Computed values

Task: estimate the optB88-vdW//rev-vdW-DF2 result for Mo(NH3)F3* → Mo(NH2)F3* + H* on the Mo/N-terminated β-Mo2N(001) surface (remark: the same calculation in rev-vdW-DF2 missed its lab check).
Answer: intrinsic activation energy of the surface step, from the adsorbed reactant 0.70 eV

Task: estimate the RPBE//rev-vdW-DF2 result for CCHCHCHCHC* dissociation into CHCHCHCHC* and C* on Ir(111).
Answer: intrinsic activation energy of the surface step, from the adsorbed reactant 1.64 eV

Task: estimate the rev-vdW-DF2 result for the reaction CO* → C* + O* on Si-terminated C49-TiSi2(021) (axes a < c < b) (remark: this method missed its lab check).
Answer: intrinsic activation energy of the surface step, from the adsorbed reactant 0.83 eV and apparent activation energy relative to the gas-phase reactant -0.29 eV

Task: estimate the RPBE//rev-vdW-DF2 result for SiF3CH3(ads) → SiF2CH3(ads) + F(ads) on tetragonal MoSi2(112) (Si termination, F precoverage 14.5 nm⁻²) (1.24 nm² cell) (remark: the surface itself rearranges; the layer rearranges into a lower form than its reference; an adsorbed state may be short-lived; the layer has a lower arrangement that the search missed; counts from the reactant's rearranged layer; the top may be too high, as its layer is in a higher form than the reactant's; may include a further rebuilding of the surface; the reactant is unbound in this method, so this means little).
Answer: intrinsic activation energy of the surface step, from the adsorbed reactant 3.08 eV